Calculated properties

formula, symmetry, system, theory, volume [Å³ per atom]
Al2Ti5, "C2/m, monoclinic", pressure: 6 GPa, PET-OMAD-S (machine-learned potential), 15.4